Within r2SCAN + T-matrix and Boltzmann transport, a titanium-for-gallium substitution (Ti_Ga) in wurtzite GaN (charge +1, no free-carrier scattering, averaged over directions) (remark: this method missed its lab check on dopants that give free carriers; the defect's scattering is probably a little low) is found to have a lattice thermal conductivity at 300 K (1e17 defects/cm³) of 240 W/(m K), a lattice thermal conductivity at 300 K (1e18 defects/cm³) of 239 W/(m K), a lattice thermal conductivity at 300 K (1e19 defects/cm³) of 230 W/(m K), a lattice thermal conductivity at 300 K (1e20 defects/cm³) of 180 W/(m K) and a lattice thermal conductivity at 300 K (1e21 defects/cm³) of 88.7 W/(m K).

Within r2SCAN-D4//ωB97X-D3(BJ), Mg(NCO)⁻ formation through loss of neutral NCO in DEA to gaseous Mg(NCO)2 (remark: not checked against measurements) is found to have a thermochemical threshold energy at 0 K of 3.12 eV.

Within r2SCAN+rVV10, a slab model of the antipolar orthorhombic Pbca HfO2 (001) surface (free-standing, 6 cation layers) (indexed on a 10.0 × 5.2 × 5.0 Å cell, bare) (remark: not checked against measurements) is found to have a mean bond length of O bound to 2 cations (at the surface) of 1.97 Å, a mean Bader charge of O bound to 2 cations (at the surface) of -1.22 e, a mean bond length of O bound to 3 cations (at the surface) of 2.11 Å, a mean Bader charge of O bound to 3 cations (at the surface) of -1.30 e, a mean bond length of O bound to 4 cations (at the surface) of 2.18 Å and a mean Bader charge of O bound to 4 cations (at the surface) of -1.33 e.

The copper–vacancy complex (Cu_Zn–V_O) in wurtzite ZnO in P6_3mc, No. 186 (charge +2, spin 1/2, about Cs symmetry, nucleus: Zn with 4 O at 1.95 to 1.97 Å, 3.33 Å from the atom with the most spin, mean of 2 alike) was studied in DFT-HSE06 (remark: the isotropic part lacks core polarization), where its principal ⁶⁷Zn hyperfine value (smallest in size) equals -0.95 MHz, its principal ⁶⁷Zn hyperfine value (middle in size) equals -1.56 MHz and its principal ⁶⁷Zn hyperfine value (largest in size) equals -1.82 MHz.

the aqueous half-reaction [MoOF4(HF)] + e⁻ ⇌ [MoF5(OH)]⁻ was studied in ωB97M-V/SMD//B3LYP-D4 with no outer waters and a literature proton hydration energy (remark: this method missed its lab check; the method's mean absolute error on like measurements is 0.49 V), where its standard reduction potential vs SHE equals 1.05 V.

Within r2SCAN+rVV10 with HSE06 band edges, Sn on Al's site in In3AlAs4 in P-43m (an ordered alloy, in the growth that favours it most, with chemical potentials relative to the elements of -0.18 eV for Sn and -1.22 eV for Al) (remark: not checked against measurements) is found to have a formation energy with Fermi level at valence band top (charge +1) of -0.68 eV and a formation energy with Fermi level in mid gap of -0.16 eV.

Within DD-r2SCAN, gold at a substitutional site (Au_Si) in c-Si (in its lowest form at each charge) (remark: the spin is unsure) is found to have a relaxation volume (charge +1, Fermi level at the valence band top) of 2.4 Å³, a relaxation volume (charge +1, Fermi level at the conduction band bottom) of -0.3 Å³, a slope of the formation energy with tensile biaxial strain in the (001) plane (charge +1, Fermi level at the valence band top, minimum over orientations) of -101 meV/%, a slope of the formation energy with tensile biaxial strain in the (001) plane (charge +1, Fermi level at the valence band top, maximum over orientations) of 146 meV/%, a slope of the formation energy with tensile strain under uniaxial stress along [110] (charge +1, Fermi level at the valence band top, minimum over orientations) of -47 meV/% and a slope of the formation energy with tensile strain under uniaxial stress along [110] (charge +1, Fermi level at the valence band top, maximum over orientations) of 68 meV/%.

the third intermediate in the aqueous cleavage of the Si-N bond of Si(NH2)3-N(SiH3)2 (a cluster model of silicon nitride) by water (helped by H3PO4) (3 further explicit waters, etchant at 1 mol/L, associative path; at this point: adduct) was studied in B3LYP-D4/C-PCM, where its Si-N distance (bond to the leaving group) equals 1.733 Å, its Si-O distance (new bond) equals 1.634 Å and its angle between the new bond and the bond to the leaving group equals 119 degrees.

S in place of one Si atom in the top plane of the Si-terminated NiSi2(111) surface was studied in RPBE on rescaled rev-vdW-DF2 geometries (remark: the same calculation in rev-vdW-DF2 missed its lab check on pure metals), where its substitution energy (S taken from gaseous H2S minus H2, Si returned to solid Si) equals 0.27 eV and its segregation energy (from the like site 4.6 Å deep, negative if this site is favored) equals -1.37 eV.

Within dielectric-dependent range-separated hybrid r2SCAN, intralayer Cr interstitial in free-standing monolayer 2H-WSe2 is found to have a most stable charge with Fermi level in mid gap of 0.00 e, a highest stable charge of 2 e and a lowest stable charge of -1 e.

Within ωB97M-V//ωB97X-D3(BJ), the gas-phase dissociative ionization e⁻ + Nb(OMe) → Nb + OCH3⁺ (rearranged) + 2 e⁻ (remark: not checked against measurements) is found to have a thermochemical threshold energy at 0 K of 11.31 eV.

A phosphorus-for-silicon substitution (P_Si) in NiSi in Pnma, No. 62 was studied in RPBE + defect scattering theory (remark: not checked against measurements), where its residual resistivity in the dilute limit (averaged over directions) equals 2.56 μΩ cm per at.%.

Within optB88-vdW//rev-vdW-DF2, the loss of one H atom from adsorbed CH2C(CH2)O to the Pt(111) surface, leaving CH2C(CH)O* and H* (remark: the same calculation in rev-vdW-DF2 missed its lab check) is found to have an activation barrier from the adsorbed reactant of 1.05 eV.

Within r2SCAN ΔSCF on r2SCAN+rVV10 geometries, an O atom (in C4H10AlO4; bonded to 2 O) of the adsorbed product of the step O-AlMe(OiPr)* + O3 → O-Al(OiPr)(OOOMe)* (earlier: AlMe2(OiPr) monomer binds at O-H and loses Me as CH4) on α-cristobalite SiO2 (101) with silanol number αOH = 4.9 nm⁻² (single silanols) (coverage 0.61 per nm²) (remark: its lab check passed, but had no case like this; the product may have lower forms; less sure, as electrons probably drifted into a level that the hole pulls down) is found to have a core-level O 1s binding energy (from the vacuum level of the adsorbate-free surface, calibrated to one measured line) of 540.66 eV, a core-level O 1s binding-energy shift (relative to the substrate's own line) of 2.69 eV and a final-state (screening) part of the O 1s shift (relative to the substrate's own line) of -0.44 eV.

CH2CH* → CH2* + CH* on Ru/Si-terminated RuSi(110) with the CsCl structure was studied in r2SCAN+rVV10//rev-vdW-DF2 (remark: the same calculation in rev-vdW-DF2 missed its lab check), where its activation barrier from the adsorbed reactant equals 1.63 eV.

Within DFT-HSE06, wurtzite Ga0.75Sc0.25N containing 25 at.% aluminum relative to total cations (stress-free, one quasi-random Ga24Sc12Al12N48 cell) (remark: the same calculation in r2SCAN+rVV10 missed its lab check) is found to have an optical permittivity perpendicular to c of 5.06 and an optical permittivity along c of 5.22.